Simulation summary

Formula, Symmetry, System, Theory, Remark, Result
zinc-blende GaP, -, "Cr on the Ga site, charge 0, spin 3/2, about C3v symmetry, nucleus: Ga with 4 P at 2.36 to 2.38 Å, 3.83 Å from the atom with the most spin, mean of 6 alike", HSE06, -, Voronoi spin population of the atom 0.005 electrons; s-projected spin magnetization within the atom's PAW sphere 0.004 electrons; net p-electron spin within the atom's projector augmented-wave sphere 0.005 electrons; atomic d spin population ρ_d (PAW sphere) -0.003 electrons
α-cristobalite SiO₂(101) with a single-silanol density of 4.9 nm⁻², -, "band of the symmetric N-C stretch of CH3 bonded to N (3 modes per cell) at the reacting site after the step Zn-O-H* + Hf(NMe2)4 → Zn-O-Hf(NMe2)3* + HNMe2 (earlier: ZnMe2 binds at O-H and loses Me as CH4, then H2O replaces the grafted group's Me with OH, releasing CH4), lateral cell size 1.6 nm²", PBEsol, the product may have lower forms, average length of the stretching bonds 1.454 Å
Os₂Al₃, I4/mmm, "free-standing 1.88 nm thick (101) film, 31 atomic planes, both surfaces truncated at the Al plane 0.59 Å above the next Al plane, current in the [11̄1̄] direction at 300 K", PBEsol + non-self-consistent spin-orbit coupling on rescaled r²SCAN geometries, "not checked against measurements; functionals differ widely on its moments; run without spin, though it may be magnetic", ballistic conductance per width G/W at -0.2 eV relative to the Fermi level 6.40 G₀/nm; ballistic conductance per width G/W at -0.1 eV relative to the Fermi level 5.12 G₀/nm; ballistic conductance per width G/W at +0.1 eV relative to the Fermi level 4.15 G₀/nm; ballistic conductance per width G/W at +0.2 eV relative to the Fermi level 3.25 G₀/nm
gas-phase dissociative ionization e⁻ + BCpMe2 → BCpMe⁺ + CH3 + 2 e⁻, -, -, ωB97M-V//ωB97X-D3(BJ), not checked against measurements, thermochemical threshold at 0 K 8.48 eV